Task: estimate the ωB97M-V/SMD//B3LYP-D4 with no outer waters result for the aqueous [Au(NO$_3$)(OH)(H$_2$O)$_2$]⁺ ion (square planar, singlet, ligand bound by 1 O; ligand, in any protonation state: nitrate).
Answer: intrinsic atomic orbital charge on Au 1.52 e, intrinsic atomic orbital charge on the NO3 ligand -0.59 e, mean intrinsic atomic orbital charge per water ligand 0.25 e, intrinsic atomic orbital charge on the hydroxide ligand -0.42 e and intrinsic atomic orbital charge on the most positive H 0.470 e